Computed values

Compound, Symmetry, Case, Method, Remark, Result
Al₃Ru₂, #139, "Au diffusion via vacancies, from substitutional Au on the Al sublattice plus an Al vacancy, the most stable pair having Au on an Ru site", DFT (r2SCAN), this method missed its lab check; an upper bound, activation energy of diffusion at a fixed vacancy concentration 0.82 eV
α-alumina, -, "Cl_{O}–F_{O} pair, net charge -2 e", DFT (r2SCAN), leaves out electrons in basins with no nucleus, Bader charge of Al (one atom 2.9 Å from the defect's centre) 2.49 e; Bader charge of Al (one atom 3.0 Å from the defect's centre) 2.53 e; Bader charge of Al (one atom 3.1 Å from the defect's centre) 2.09 e; Bader charge of Al (mean over 2 atoms 3.2 Å from the defect's centre) 2.50 e; Bader charge of O (one atom 3.3 Å from the defect's centre) -1.66 e; Bader charge of O (one atom 3.6 Å from the defect's centre) -1.71 e